Cu8BaP4(310) (I4/m, no. 87), outermost layer Cu, subsurface Cu and Cu; r²SCAN; workfunction: 4.25 eV
AlIrTiMg(111) (F-43m, no. 216), outermost layer half a plane of Mg, subsurface Al; r²SCAN; workfunction: 3.18 eV